DFT results

Ag<sub>2</sub>LiNaCl<sub>4</sub> (No. 25) by DFT (r2SCAN) (remark: doubtful: it includes the strain energy of another functional's geometry) → energy of mixing from NaAgCl2 and LiAgCl2 in the Pmmn structure 8.445 meV/atom